Simulation summary

When an ordered monolayer of the phosphonic acid C12H27O3P (R-PO(OH)2 → RPO3H* + ½ H2, R = dodecyl) on bare Ni(111) substrate (coverage 4.81 molecules nm⁻², 1 per surface cell) is calculated with rev-vdW-DF2 (remark: this kind of calculation missed its lab check; such changes were mostly too negative), the change in work function on coating is -1.30 eV.

When decomposition of adsorbed CCHCHCHCCC to adsorbed CCHCHCHC and adsorbed C2 on Al/Ru-terminated RuAl(110) is calculated with RPBE//rev-vdW-DF2, the activation barrier from the adsorbed reactant is 0.73 eV.

When a bilayer of PtSSe (S-Pt-Se from the bottom) on SnS2 in AbC BaC stacking (sites lettered from the bottom, anions in capitals, strained to a common lattice) is calculated with rev-vdW-DF2 (remark: not checked against measurements), the valence band maximum relative to the vacuum above is -5.581 eV and the conduction band minimum relative to the vacuum above is -4.977 eV.

We ran HISS on a pair made of a substitutional As impurity and a substitutional Bi impurity in Ge (germanium) (net spin moment: 1 μB for charge +1, 0 μB for charge 0) (remark: one charge is never the lowest (negative U); it has rearranged away from the named sites; one vibration describes it poorly; from an extrapolated curve; such barriers missed their lab check, and real ones can be far lower) and found that its classical capture barrier from the configuration-coordinate curves (electron capture at charge +1) is 0.01 eV, its Marcus capture barrier (electron capture at charge +1) is 0.00 eV and its Marcus capture barrier (hole capture at charge 0) is 0.02 eV.